[DFT (r2SCAN)] rubidium tin oxide Rb4SnO4 (space group P-1): oxygen 2p occupation number per atom = 5.2, band center ε_2p − E_VBM of occupied O states = -0.78 eV
[DFT (r2SCAN)] Sc6Zn2CO (space group Fm-3m): oxygen 2p occupation number per atom = 5.0, barycentre of the filled part of the O 2p band referenced to the Fermi energy = -6.54 eV
[r2SCAN+rVV10] C12H17NO3S (space group P-1): nitrogen 2p occupation number per atom = 3.4, band center ε_2p − E_VBM of occupied N states = -4.67 eV, sulfur 3p occupation number per atom = 1.7, band center ε_3p − E_VBM of occupied S states = -6.80 eV
[DFT (r2SCAN)] Mg2Pt9Bi intermetallic (space group P4/mmm): platinum 5d occupation number per atom = 9.1, barycentre of the filled part of the Pt 5d band referenced to the Fermi energy = -3.27 eV, bismuth 6s occupation number per atom = 1.8, barycentre of the filled part of the Bi 6s band referenced to the Fermi energy = -11.22 eV, bismuth 6p occupation number per atom = 2.9, barycentre of the filled part of the Bi 6p band referenced to the Fermi energy = -5.41 eV
[r2SCAN+rVV10] barium gallium tin nitride Ba2GaSnN (space group P2_1/m): barium 5p occupation number per atom = 6.0, barycentre of the filled part of the Ba 5p band referenced to the Fermi energy = -13.54 eV, gallium 4s occupation number per atom = 1.1, barycentre of the filled part of the Ga 4s band referenced to the Fermi energy = -6.76 eV, gallium 4p occupation number per atom = 1.8, barycentre of the filled part of the Ga 4p band referenced to the Fermi energy = -2.93 eV
[DFT (r2SCAN)] Sc4Ru2CuZn intermetallic (space group R-3m): zinc 3d occupation number per atom = 9.9, barycentre of the filled part of the Zn 3d band referenced to the Fermi energy = -7.45 eV
[DFT (r2SCAN)] ZrMn3 intermetallic (space group P1): zirconium 4d occupation number per atom = 3.3, barycentre of the filled part of the Zr 4d band referenced to the Fermi energy = -1.82 eV, manganese 3d occupation number per atom = 5.6, barycentre of the filled part of the Mn 3d band referenced to the Fermi energy = -2.93 eV
[DFT (r2SCAN)] MnRhPdSn (space group I-4m2): manganese 3d occupation number per atom = 5.5, barycentre of the filled part of the Mn 3d band referenced to the Fermi energy = -3.43 eV, rhodium 4d occupation number per atom = 8.6, barycentre of the filled part of the Rh 4d band referenced to the Fermi energy = -2.65 eV, palladium 4d occupation number per atom = 9.4, barycentre of the filled part of the Pd 4d band referenced to the Fermi energy = -3.78 eV
[r2SCAN+U+rVV10] potassium thallium chromium bromide K2TlCrBr6 (space group P2_1/c): potassium 3p occupation number per atom = 6.0, band center ε_3p − E_VBM of occupied K states = -12.36 eV, thallium 6s occupation number per atom = 1.9, band center ε_6s − E_VBM of occupied Tl states = -3.49 eV, thallium 6p occupation number per atom = 0.9, chromium 3d occupation number per atom = 4.5
[r2SCAN+rVV10] potassium strontium lanthanum selenide KSr2LaSe4 (space group P2/m): potassium 3p occupation number per atom = 6.0, band center ε_3p − E_VBM of occupied K states = -12.51 eV, lanthanum 5d occupation number per atom = 1.7, lanthanum 4f occupation number per atom = 0.2, band center ε_4f − E_VBM of occupied La states = -1.03 eV, selenium 4p occupation number per atom = 5.2
[DFT (r2SCAN)] Pd5Pt7 intermetallic (space group C2/m): palladium 4d occupation number per atom = 9.2, barycentre of the filled part of the Pd 4d band referenced to the Fermi energy = -2.76 eV, platinum 5d occupation number per atom = 8.9, barycentre of the filled part of the Pt 5d band referenced to the Fermi energy = -3.23 eV
[DFT (r2SCAN)] LiSr3RuO6 (space group R-3c): ruthenium 4d occupation number per atom = 5.6, band center ε_4d − E_VBM of occupied Ru states = -3.98 eV, oxygen 2p occupation number per atom = 5.1, band center ε_2p − E_VBM of occupied O states = -2.18 eV
[DFT (r2SCAN)] U2N2S (space group P-3m1): uranium 6d occupation number per atom = 1.8, barycentre of the filled part of the U 6d band referenced to the Fermi energy = -4.25 eV, uranium 5f occupation number per atom = 2.8, barycentre of the filled part of the U 5f band referenced to the Fermi energy = -1.29 eV, nitrogen 2p occupation number per atom = 3.7, barycentre of the filled part of the N 2p band referenced to the Fermi energy = -3.82 eV
[DFT (r2SCAN)] neodymium boride Nd2B5 (space group C2/c): neodymium 5d occupation number per atom = 2.0, barycentre of the filled part of the Nd 5d band referenced to the Fermi energy = -2.85 eV, boron 2p occupation number per atom = 2.4, barycentre of the filled part of the B 2p band referenced to the Fermi energy = -4.50 eV
[DFT (r2SCAN)] hafnium chromium boride HfCrB4 (space group Pbam): hafnium 5d occupation number per atom = 2.9, barycentre of the filled part of the Hf 5d band referenced to the Fermi energy = -4.50 eV, chromium 3d occupation number per atom = 5.1, barycentre of the filled part of the Cr 3d band referenced to the Fermi energy = -2.86 eV, boron 2p occupation number per atom = 2.5, barycentre of the filled part of the B 2p band referenced to the Fermi energy = -5.58 eV
[DFT (r2SCAN)] Hf2ZrFeIr2Al3 (space group Cm): hafnium 5d occupation number per atom = 3.0, barycentre of the filled part of the Hf 5d band referenced to the Fermi energy = -2.84 eV, zirconium 4d occupation number per atom = 3.0, barycentre of the filled part of the Zr 4d band referenced to the Fermi energy = -2.64 eV, iron 3d occupation number per atom = 6.9, barycentre of the filled part of the Fe 3d band referenced to the Fermi energy = -1.93 eV
[DFT (r2SCAN)] cesium rubidium gadolinium fluoride CsRb2GdF6 (space group C2/m): cesium 5p occupation number per atom = 5.9, band center ε_5p − E_VBM of occupied Cs states = -5.17 eV, rubidium 4p occupation number per atom = 6.0, band center ε_4p − E_VBM of occupied Rb states = -7.85 eV, gadolinium 5d occupation number per atom = 1.0, band center ε_5d − E_VBM of occupied Gd states = -1.94 eV
[DFT (r2SCAN)] Y3Co2B2N3 (space group I4/mmm): nitrogen 2p occupation number per atom = 4.1, barycentre of the filled part of the N 2p band referenced to the Fermi energy = -3.76 eV
[DFT (r2SCAN)] Zr4AuC2As (space group P-6m2): zirconium 4d occupation number per atom = 2.9, gold 5d occupation number per atom = 9.6, barycentre of the filled part of the Au 5d band referenced to the Fermi energy = -5.04 eV, carbon 2p occupation number per atom = 3.3, barycentre of the filled part of the C 2p band referenced to the Fermi energy = -3.13 eV, arsenic 4s occupation number per atom = 1.5
[r2SCAN+U] AgFeCr2O8 (space group P-3m1): oxygen 2p occupation number per atom = 4.7, band center ε_2p − E_VBM of occupied O states = -3.04 eV
[r2SCAN+U] CsTl2NpCl6 (space group P21/c): neptunium 5f occupation number per atom = 4.2, band center ε_5f − E_VBM of occupied Np states = -0.25 eV, chlorine 3p occupation number per atom = 5.5, band center ε_3p − E_VBM of occupied Cl states = -3.09 eV
[DFT (r2SCAN)] AgGaSn intermetallic (space group Imm2): silver 4d occupation number per atom = 9.8, barycentre of the filled part of the Ag 4d band referenced to the Fermi energy = -5.36 eV, gallium 4s occupation number per atom = 1.3, barycentre of the filled part of the Ga 4s band referenced to the Fermi energy = -6.30 eV, gallium 4p occupation number per atom = 2.2, barycentre of the filled part of the Ga 4p band referenced to the Fermi energy = -3.64 eV
[DFT (r2SCAN)] Mg6IrCu5 intermetallic (space group Cmmm): iridium 5d occupation number per atom = 8.8, barycentre of the filled part of the Ir 5d band referenced to the Fermi energy = -2.29 eV, copper 3d occupation number per atom = 9.9, barycentre of the filled part of the Cu 3d band referenced to the Fermi energy = -3.17 eV
[DFT (r2SCAN)] magnesium manganese boride MgMn2B6 (space group Immm): manganese 3d occupation number per atom = 5.8, barycentre of the filled part of the Mn 3d band referenced to the Fermi energy = -2.80 eV, boron 2p occupation number per atom = 2.7, barycentre of the filled part of the B 2p band referenced to the Fermi energy = -5.10 eV